First-principles data

trivalent silicon center (three Si-Si back bonds) plus added oxygen near the (001) Si/Al2O3 boundary, d = 0.9 Å into Si, interface 1: upper Si(001)/Al2O3 / DFT-HSE06 (remark: one site in one model; the site was built around H, so may be tight; a lower structure may be missing; the passivant also bonds to other atoms; not checked against measurements) / ΔE_rxn for passivation (ref. molecular O2, E_F at Si midgap, neg. = exothermic) -3.65 eV / ΔE_pass for H2O → H2 passivation (exothermic < 0), E_F at midgap of Si -1.03 eV